Simulation summary

Calculations on the gas-phase reaction Mo(iBu)F5 → MoF5 + iBu with r²SCAN-D4//PBE0-D3(BJ) yield a reaction enthalpy for bond cleavage at 298 K of 125.8 kJ/mol.

Calculations on the gas-phase reaction InMe2(NEtMe) → InMe2 + NEtMe with PBE0-D3(BJ) (remark: not checked against measurements) yield a reaction enthalpy for bond cleavage at 298 K of 246.7 kJ/mol and a reaction entropy at 298 K and 1 bar of 187 J/(mol K).

Calculations on the gas-phase reaction SiF4(NCMe) → SiF4 + MeCN (NCMe: acetonitrile) with r²SCAN-D4//PBE0-D3(BJ) (remark: not checked against measurements; a ligand is only loosely held) yield a reaction enthalpy for bond cleavage at 298 K of 12.4 kJ/mol.

With ωB97M-V//PBE0-D3(BJ), we obtain for the gas-phase reaction InH3(C2H4) → InH3 + C2H4 (remark: this method missed its lab check) a reaction enthalpy for bond cleavage at 298 K of 33.1 kJ/mol, a Gibbs free energy of reaction at 298 K and 1 bar of 0.0 kJ/mol, a Gibbs free energy of reaction at 500 K and 1 bar of -22 kJ/mol and a Gibbs free energy of reaction at 700 K and 1 bar of -44 kJ/mol.

Calculations on the gas-phase reaction SeH(OiPr) → SeH + OiPr with PBE0-D3(BJ) (remark: not checked against measurements) yield a reaction enthalpy for bond cleavage at 298 K of 209.3 kJ/mol and a reaction entropy at 298 K and 1 bar of 151 J/(mol K).

Calculations on the gas-phase reaction Ti(NMe2)3(OAc) → Ti(NMe2)3 + OAc with ωB97M-V//PBE0-D3(BJ) (remark: not checked against measurements) yield a reaction enthalpy for bond cleavage at 298 K of 475.1 kJ/mol, a Gibbs free energy of reaction at 298 K and 1 bar of 418 kJ/mol, a Gibbs free energy of reaction at 500 K and 1 bar of 377 kJ/mol and a Gibbs free energy of reaction at 700 K and 1 bar of 338 kJ/mol.

With CCSD(T)//PBE0-D3(BJ), we obtain for the gas-phase reaction BF3(NMe3) → BF3 + NMe3 a reaction enthalpy for bond cleavage at 298 K of 124.2 kJ/mol.

With ωB97M(2)//PBE0-D3(BJ), we obtain for the gas-phase reaction Ir(allyl)(cod) → Ir(allyl) + cod (cod: 1,5-cyclooctadiene) (remark: not checked against measurements) a reaction enthalpy for bond cleavage at 298 K of 408.8 kJ/mol.

Calculations on the gas-phase reaction Mo(PhEt)2 → Mo(PhEt) + PhEt (PhEt: ethylbenzene) with ωB97M(2)//PBE0-D3(BJ) (remark: not checked against measurements) yield a reaction enthalpy for bond cleavage at 298 K of 390.0 kJ/mol.

Calculations on the gas-phase reaction MoCl5(NiPr2) → MoCl5 + NiPr2 with ωB97M-V//PBE0-D3(BJ) (remark: not checked against measurements; unsure, as CCSD(T) disagrees; spin-contaminated) yield a reaction enthalpy for bond cleavage at 298 K of 83.8 kJ/mol, a Gibbs free energy of reaction at 298 K and 1 bar of 22 kJ/mol, a Gibbs free energy of reaction at 500 K and 1 bar of -20 kJ/mol and a Gibbs free energy of reaction at 700 K and 1 bar of -61 kJ/mol.

Calculations on the gas-phase reaction AlHF2 → AlF2 + H with CCSD(T)//PBE0-D3(BJ) (remark: not checked against measurements) yield a reaction enthalpy for bond cleavage at 298 K of 360.9 kJ/mol.

With PBE0-D3(BJ), we obtain for the gas-phase reaction GaF3(thf) → GaF3 + THF (thf: tetrahydrofuran) (remark: this method missed its lab check) a reaction enthalpy for bond cleavage at 298 K of 130.1 kJ/mol and a reaction entropy at 298 K and 1 bar of 148 J/(mol K).

With r²SCAN-D4//PBE0-D3(BJ), we obtain for the gas-phase reaction GaH2(iPr) → GaH2 + iPr (remark: not checked against measurements) a reaction enthalpy for bond cleavage at 298 K of 248.7 kJ/mol.

Calculations on the gas-phase reaction HfCl3(NEtMe) → HfCl2(NEtMe) + Cl with r²SCAN-D4//PBE0-D3(BJ) (remark: not checked against measurements) yield a reaction enthalpy for bond cleavage at 298 K of 512.8 kJ/mol.

Calculations on the gas-phase reaction AlCl2(NH2) → AlCl(NH2) + Cl with ωB97M-V//PBE0-D3(BJ) (remark: not checked against measurements) yield a reaction enthalpy for bond cleavage at 298 K of 504.7 kJ/mol, a Gibbs free energy of reaction at 298 K and 1 bar of 463 kJ/mol, a Gibbs free energy of reaction at 500 K and 1 bar of 435 kJ/mol and a Gibbs free energy of reaction at 700 K and 1 bar of 407 kJ/mol.

Calculations on the gas-phase reaction ZrCl3I → ZrCl2I + Cl with ωB97M-V//PBE0-D3(BJ) (remark: not checked against measurements) yield a reaction enthalpy for bond cleavage at 298 K of 470.8 kJ/mol, a Gibbs free energy of reaction at 298 K and 1 bar of 428 kJ/mol, a Gibbs free energy of reaction at 500 K and 1 bar of 399 kJ/mol and a Gibbs free energy of reaction at 700 K and 1 bar of 370 kJ/mol.